ScCuGa (space group P-6m2)
functional: r2SCAN
average volume per atom: 16.4 Å³ per atom

Ba3Ca2(PO4)3F (space group P6_3/m)
functional: r2SCAN
5p orbital population per Ba atom (occupied states): 5.9
normalized first moment of the occupied Ba 5p projected density of states about the VBM: -9.83 eV
3p orbital population per P atom (occupied states): 1.0
normalized first moment of the occupied P 3p projected density of states about the VBM: -4.44 eV
2p orbital population per O atom (occupied states): 5.2
normalized first moment of the occupied O 2p projected density of states about the VBM: -2.20 eV

body-centered cubic Pd
functional: r2SCAN
4d orbital population per Pd atom (occupied states): 9.3
band center ε_4d − E_F of occupied Pd states: -2.45 eV

Dy3CoAlS7 (space group P6_3)
functional: r2SCAN
EFG V_zz (Co): -9.89 ×10²¹ V/m²
EFG asymmetry parameter η at the Co site: 0.30
Co quadrupolar coupling magnitude: 100 MHz
max. NQR freq. (Co): 21.3 MHz
EFG V_zz (Al): -0.21 ×10²¹ V/m²
EFG asymmetry parameter η at the Al site: 0.10